{"compound": "W replacing Ga near the interface of an amorphous HfO2 layer on amorphous InGa3Zn2O8", "system": "within a-InGa3Zn2O8, 0.9 Å beyond interface 2, first shell of 4 O", "method": "HSE06", "remark": "one site in one model; this method missed its lab check", "isotropic W-183 hyperfine coupling of the atom with the most spin (charge state +2) [MHz]": -143.6}
{"compound": "Cu", "space_group": "Fm-3m, No. 225", "system": "Ni_Cu-B_i pair, 3.13 Å pair in a 108-site cell, 3 host atoms common to both first shells, B–Cu coordination number 6", "method": "r2SCAN", "remark": "not checked against measurements; the lone B has another site of nearly the same energy; may not be converged with the k-mesh", "binding energy (positive if they attract) [eV]": -0.019}
{"compound": "rutile SnO2", "space_group": "P4_2/mnm, No. 136", "system": "(Ta_Sn + Al_Sn) complex, +1 charge state, S = 1/2, symmetry close to Cs", "method": "HSE06", "net spin on all the Al atoms [electrons]": -0.01, "net spin on all the O atoms [electrons]": 1.02, "net spin on all the Sn atoms [electrons]": -0.01, "net spin on all the Ta atoms [electrons]": 0.00}
{"compound": "In+La co-substituted rocksalt AlN (cation-site fractions: 4.17% In, 4.17% La)", "system": "zero stress, one Al44In2La2N48 special quasirandom structure (SQS)", "method": "PBEsol", "remark": "the same calculation in r2SCAN+rVV10 missed its lab check", "energy relative to the wurtzite phase [meV per formula unit]": 337.8}
{"compound": "amorphous In-Ga oxide (In:Ga = 1:1)", "system": "O atom (neighbours Ga at 1.87 Å (which has 5 O), In at 2.09 Å (5 O), In at 2.12 Å (5 O); 2.28 Å from the defect) at an O vacancy (charge +2; the missing O was bonded to 2 In and 2 Ga; nearest metals Ga at 2.0 Å, Ga at 2.1 Å, In at 2.4 Å, In at 2.5 Å and Ga at 3.2 Å), 1 eV broadening, energy scale calibrated to ZnO's measured peak", "method": "LAK with a full core hole on r2SCAN geometries", "remark": "such values missed their lab check; a learned potential made the glass", "onset of the O K-edge absorption (where the cross-section reaches 0.25 Mb) [eV]": 531.74, "centroid of the O K-edge absorption (over 528 to 548 eV) [eV]": 538.24, "peak energy of the O K-edge absorption (1st of 2 peaks) [eV]": 533.7, "peak energy of the O K-edge absorption (2nd of 2 peaks) [eV]": 539.8}
{"compound": "V_As near the interface of coherently strained In0.5Ga0.5As on InP(001)", "system": "3.7 Å deep in In0.5Ga0.5As from interface 1, site coordinated by 2 Ga and 2 In", "method": "HSE06", "remark": "one site in one model; this method missed its lab check", "isotropic Ga-69 hyperfine coupling of the atom with the most spin (charge state 0) [MHz]": 1913.8}
{"compound": "gaseous XeF4", "system": "name: xenon tetrafluoride", "method": "G0W0@ωB97X-D3(BJ)//ωB97X-D3(BJ)", "binding energy of occupied level 1 (counted from the highest, with levels of like energy grouped) [eV]": 13.2}
{"compound": "OsAl", "space_group": "Pm-3m", "system": "interstitial P, most stable site, P next to 2 Al and 4 Os", "method": "r2SCAN", "remark": "rough, from a coarse k-mesh", "relaxation volume [Å³]": 20.4}
{"compound": "a Ge dangling bond (backed by two Ge and one Si) near the interface of SiO2 on relaxed Si0.25Ge0.75(001)", "system": "0.5 Å into the Si0.25Ge0.75 from interface 2, total charge -1, reaction: Ge-H + H in a bond of the channel → bare Ge + H2", "method": "HISS + transition-state theory with a kT/h prefactor", "remark": "one path at one site in one model; the bonds that change differ from those named; the products have a lower arrangement; the same calculation in HSE06 missed its lab check", "log10 of the zero-point-corrected reverse rate per second (at 125 °C)": 7.7, "log10 of the zero-point-corrected reverse rate per second (at 400 °C)": 10.1}
{"compound": "4H-SiC", "space_group": "P6_3mc, No. 186", "system": "(N_i + N_C) complex, C k-site, spin moment 1 μB at q = +1, 0 μB at q = 0, not the ground-state structure at q = 0 but a metastable one", "method": "HISS", "remark": "it has rearranged away from the named sites; other motions may carry the capture; the carrier changes its orbital on the way; such barriers missed their lab check, and real ones can be far lower", "Marcus capture barrier (electron capture at charge +1) [eV]": 0.05}
{"compound": "SiF4 adsorbed on bare monoclinic HfO2(001)", "system": "coverage 0.95 per nm², intact", "method": "RPBE-D3//r2SCAN+rVV10", "remark": "not checked against measurements; the surface is metastable, as it has a lower form; at best metastable, as a reacted form is lower in r2SCAN+rVV10; a bond of the surface opens", "adsorption energy (negative if bound) [eV]": -1.48}
{"compound": "o-Hf0.5Zr0.5O2(100)/a-Al2O3 heterostructure", "system": "Al atom (bonded to 6 O at 1.86 to 2.06 Å; bonded to the added O; 2.4 Å into the amorphous Al2O3 from the interface) at interstitial O (charge -2; 3.4 Å into the amorphous Al2O3 from the interface) in a stack", "method": "r2SCAN ΔSCF on HSE06 geometries", "remark": "atoms' shifts narrowly missed their lab check; one small model of the interface; the alloy is an ordered stand-in; includes a wider rearrangement of the stack; a lower structure may be missing; the frozen core made Al's shifts 12% off in test molecules", "core-level Al 2p binding-energy shift (relative to the mean line inside the amorphous Al2O3 without the defect) [eV]": -0.17}
{"compound": "reaction SiHCl3* → SiCl3* + H* on Si-terminated MnP-type RhSi(011) (axes b < a < c) precovered with 3.8 CH2CHCH2 per nm²", "system": "slab cell with a surface area of 1.58 nm²", "method": "r2SCAN+rVV10//rev-vdW-DF2", "remark": "the same calculation in rev-vdW-DF2 missed its lab check on clean surfaces' barriers; the layer has a lower arrangement that the search missed; the layer rearranges into a higher form than its reference, and a lower one may exist; any barrier to entering the layer is left out; further bonds break past the saddle", "energy of the transition state relative to the gas-phase reactant [eV]": 0.04}
{"compound": "Me-amd adsorbed on Ru(10-15) precovered with 23.6 B per nm²", "system": "1.69 nm² cell, Me-amd: N,N'-dimethylacetamidinate", "method": "optB88-vdW//rev-vdW-DF2", "remark": "the same calculation in rev-vdW-DF2 missed its lab check on clean surfaces; the search may have missed a lower arrangement of the layer", "formation energy (against CH4(g), NH3(g) and H2(g)) [eV]": 1.02}
{"compound": "O interstitial near the amorphous HfO2/amorphous Al2O3 interface", "system": "0.9 Å into the amorphous HfO2 from interface 1, bonded to 1 Hf + 1 O at charge +2, bonded to 2 Al + 1 Hf at charge -2, Fermi level at the VBM of amorphous HfO2, against O2 molecules", "method": "HSE06", "remark": "one site in one model; not converged with the cell's size; its depth differs with its charge; not checked against measurements", "formation energy (charge -1) [eV]": 3.08, "formation energy (charge -2) [eV]": 4.33}
{"compound": "H-terminated Ge(100)-(2×1) (one H per dimer atom)", "system": "C atom (in C8H24N4Ta; bonded to 3 H and N; one of 8 alike) of the adsorbed product of the step Ge-H* + Ta(NMe2)5 → Ge-Ta(NMe2)4* + HNMe2, at a coverage of 0.78/nm²", "method": "r2SCAN ΔSCF on r2SCAN+rVV10 geometries", "remark": "its lab check passed, but had no case like this; the product may have lower forms", "core-level C 1s binding energy (from the vacuum level of the adsorbate-free surface, calibrated to one measured line) [eV]": 290.91}
{"compound": "non-crystalline In-Zn oxide of metal composition In:Zn = 1:3", "system": "Zn atom (bonded to 4 O; 3.38 Å from the defect) (the higher in shift of 2 such) at interstitial H (charge -1; as H on metal; nearest metals Zn at 1.7 Å, Zn at 1.8 Å, Zn at 2.4 Å, Zn at 3.0 Å and Zn at 3.3 Å)", "method": "r2SCAN", "remark": "not checked against measurements; a learned potential made the glass; it may ionize in a larger cell; usually not the lowest form at this charge; without the cell's charged background, about 0.2 eV higher per unit of positive charge; with the core hole its sign may differ", "initial-state Zn 1s binding-energy shift (relative to its element's mean in the defect-free film) [eV]": 0.31, "initial-state Zn 1s binding-energy shift (relative to the same atom without the defect) [eV]": 0.03}
{"compound": "clean Si0.75Ge0.25(001)-(2×1), coherently strained to the Si lattice constant (−1.0%)", "system": "reaction Bi (adatom) + Si (top layer) → Bi (top layer) + Si (adatom) (an adatom's exchange into the top layer), in-plane supercell area 2.36 nm²", "method": "HSE06-D3(BJ)//r2SCAN+rVV10", "remark": "not checked against measurements; one random arrangement of the alloy", "activation barrier (largest rise from a minimum to a saddle) [eV]": 1.18, "reverse barrier (largest rise from a minimum to a saddle) [eV]": 1.25}
{"compound": "zincite (ZnO)", "system": "(Li_i + Ag_Zn) complex, charge +1, spin 1/2, about Cs symmetry, nucleus: Li with 3 O at 1.83 to 1.95 Å, 5 Zn at 2.42 to 2.59 Å and 1 Ag at 2.60 Å, part of the defect, 2.6 Å from the atom with the most spin", "method": "HSE06", "isotropic ⁷Li hyperfine coupling a [MHz]": -1.76, "axial ⁷Li hyperfine coupling b (A∥ = a + 2b) [MHz]": -0.70, "quadrupole coupling eQVzz/h of ⁷Li [MHz]": -0.31, "field-gradient asymmetry η": 0.37, "net spin on the atom (in its Voronoi cell) [electrons]": -0.004}
{"compound": "AlN(0001), with OH on three in four of the top Al atoms and H2O on the rest", "system": "surface O atom (bonded to H and Al; accepting an H bond from O, donating an H bond to O; level with the adsorbate-free surface's top heavy atom) beside intact adsorbed H2O, coverage 1.00 per nm²", "method": "r2SCAN on r2SCAN+rVV10 geometries", "remark": "the slab has an unscreened polarization field; the surface is metastable, as it has a lower form", "Bader charge of O (ground state) [e]": -1.46, "Bader charge of O (with the core hole, counting its charge) [e]": -0.86}
{"compound": "the aqueous cleavage of the Al-O bond of AlCl2(H2O)-OAl(OH)2(H2O) (a cluster model of Al2O3) by HF with H3O⁺", "system": "3 further explicit waters, etchant at 1 mol/L, its parts already together, a path on which the metal first binds the new group", "method": "r2SCAN-D4/SMD//B3LYP-D4", "remark": "this method missed its lab check; includes the metal's uptake of water; the metal may hold too few waters; forms with a further bridge, which can be much lower, were left out", "Gibbs energy of the reactant complex relative to the separated reactants (25 °C) [kJ/mol]": -77.8, "Gibbs energy of the first transition state relative to the separated reactants (Al-F forms and H transfer, 25 °C) [kJ/mol]": -47.6, "Gibbs energy of the intermediate relative to the separated reactants (with the bond whole and a new group other than water on the metal, 25 °C) [kJ/mol]": -103.0, "Gibbs energy of the second transition state relative to the separated reactants (Al-O breaks, 25 °C) [kJ/mol]": -61.0, "Gibbs energy of the product complex relative to the separated reactants (25 °C) [kJ/mol]": -71.6}
{"compound": "niobium (110) surface, bare before adsorption, with 13.0 × 10¹⁴ I atoms/cm² adsorbed", "system": "reaction HI(g) → I(surface) + 1/2 H2(g), 0.92 nm² slab cell", "method": "r2SCAN+rVV10", "remark": "this method missed its lab check; a rebuilt layer, which a real surface needn't reach", "mean reaction energy (from zero up to this coverage) [eV]": -1.74}
{"compound": "Ti diffusion along the Σ11 (113)[1-10] symmetric tilt grain boundary in fcc Ir", "method": "r2SCAN", "remark": "this method missed its lab check", "migration barrier of the pair of substitutional Ti and a vacancy on Ir sites (along [1-10]) [eV]": 1.41, "migration barrier of the pair of substitutional Ti and a vacancy on Ir sites (along [33-2]) [eV]": 2.51}
{"compound": "AlSb (F-43m) with Te on 1.56% of the Sb sites (2.7×10²⁰ cm⁻³)", "system": "periodic array of neutral dopants, at the undoped r2SCAN+rVV10 lattice, no spin-orbit coupling", "method": "TASK on r2SCAN geometries", "remark": "the same calculation in HSE06 missed its lab check", "optical effective mass (undoped host with as many electrons in rigid bands) [m_e]": 0.380, "unscreened plasma energy (undoped host with as many electrons in rigid bands) [eV]": 0.985}
{"compound": "HF attack on a SiF3-OSiH3 cluster representing SiO2 with Si–O bond rupture in aqueous medium", "system": "6 extra explicit H2O, [etchant] = 1 M, associative pathway", "method": "r2SCAN-D4/SMD//B3LYP-D4", "remark": "this method missed its lab check; no saddle was found, so a constrained structure stands in for it", "Gibbs energy of the first transition state relative to the separated reactants (Si-F forms, 25 °C) [kJ/mol]": 25.3}
{"compound": "single Pd adatom on bare Ti-terminated TiN(111)", "method": "transition-state theory on RPBE with rev-vdW-DF2's prefactor", "remark": "the same calculation in r2SCAN+rVV10 missed its lab check on barriers; the program warned about an electronic state; the slab's magnetism may be an artefact", "rate per path of hopping in the easiest direction (25 °C) [s⁻¹]": 1.7e+10, "rate per path of hopping in the easiest direction (100 °C) [s⁻¹]": 4.1e+10}
{"compound": "one Pd atom filling a single Si vacancy in the top atomic layer of the Si-terminated (10-12) facet of NbSi2", "method": "r2SCAN+rVV10 on rescaled rev-vdW-DF2 geometries", "remark": "the same calculation in rev-vdW-DF2 missed its lab check on pure metals; metastable, as the impurity lies lower away from the site", "substitution energy (Pd taken from solid Pd, Si returned to solid Si) [eV]": 1.15, "segregation energy (from the like site 4.1 Å deep, negative if this site is favored) [eV]": -0.41}
{"compound": "gaseous ZnMe(OH)", "system": "name: hydroxo(methyl)zinc", "method": "binary-encounter-Bethe (BEB) theory on G0W0 levels//ωB97X-D3(BJ)", "remark": "this method missed its lab check", "peak total electron-impact ionization cross section [Å²]": 8.20}
{"compound": "the intermediate in the aqueous cleavage of the Si-N bond of Si(CH2SiH3)(OH)2-NHSiH3 (a cluster model of SiCN) by H2PO4⁻", "system": "3 further explicit waters, etchant at 1 mol/L, associative path; at this point: adduct", "method": "B3LYP-D4/C-PCM", "Si-N distance (bond to the leaving group) [Å]": 2.114}
{"compound": "Si vacancy with added 4 H near the interface of pseudomorphic Si0.5Ge0.5 on Si(001)", "system": "3.4 Å from interface 1 on the Si side", "method": "HSE06", "remark": "one site in one model; not checked against measurements", "passivation reaction energy (negative if exothermic) exchanging atoms with H2 molecules (Fermi level at mid-gap of Si0.5Ge0.5) [eV]": -2.85}
{"compound": "bare Ti(0001)", "system": "C atom (in C2H6N; bonded to 3 H and N) of reacted SiMe2(NMe2)2 (split into C4H10NSi (on Ti), 2 × H (on Ti) and C2H6N (on Ti)), coverage 0.84 per nm²", "method": "PBEsol ΔSCF on r2SCAN+rVV10 geometries", "remark": "its lab check passed, but had no case like this; other products may be lower", "core-level C 1s binding energy (from the Fermi level, calibrated to one measured line) [eV]": 285.61}
{"compound": "Lu-doped polar orthorhombic Hf0.5Zr0.5O2 (Pca2₁) with Lu on 6.25% of cation sites and charge-compensating vacancies on 1.56% of O sites", "system": "ε = -2% (biaxial), (111) film, Hf15Zr15Lu2O63 SQS supercell, uniform P reversal along the tetragonal-mediated path", "method": "r2SCAN", "remark": "the same calculation in r2SCAN+rVV10 missed its lab check; real films switch at far lower fields", "intrinsic coercive field from the path's steepest slope (forward) [MV/cm]": 8.8, "intrinsic coercive field from the path's steepest slope (backward) [MV/cm]": 8.1}